Calculated properties

compound & space group & theory & remark & incompressibility [GPa] \\
\hline
tetragonal Sr3BaS4 & P4/mmm & PET-OMAD-S (machine-learned potential) & - & 49 \\
monoclinic K3BAsP & Cc & PBEsol & - & 19 \\
Sc6PtAuIn4 & I4/mmm & PET-MAD-S 1.6 (machine-learned potential) & - & 69 \\
trigonal RhSrO6I & P312 & MACE-MPA-0+D3(BJ) (machine-learned potential) & - & 84 \\
hexagonal RuTiSc & P-62m & PBEsol & - & 134 \\
MgLiCuSnS4 & I-4 & MACE-MPA-0 (machine-learned potential) & - & 47 \\
In4GaN5 & R-3m & PET-MAD-S 1.6 (machine-learned potential) & - & 196 \\
Sr3CdIn6O12Te & R3m & PBEsol & - & 45 \\
monoclinic ThCaI2Br4 & C2 & PET-MAD-S 1.6+D3(BJ) (machine-learned potential) & - & 13 \\
trigonal Sc3N2 & P-3m1 & HSE06 & - & 133 \\
trigonal InSbCl6 & P312 & vdW-DF-cx & - & 11 \\
Y3LuZr2P6 & Amm2 & PET-OMat-S (machine-learned potential) & - & 97 \\
orthorhombic Sc2RbF7 & Cmmm & PBEsol & - & 81 \\
orthorhombic Ga2InSb3 & C222 & PET-MAD-S 1.6+D3(BJ) (machine-learned potential) & - & 47 \\
monoclinic Al3V2 & C2/m & SevenNet-l3i5 (machine-learned potential) & doubtful: it relaxed to a cell whose proportions differ from the given one's by over 8% & 123 \\
Rb2PdF3Br & Amm2 & PET-MAD-S 1.6+D3(BJ) (machine-learned potential) & - & 28 \\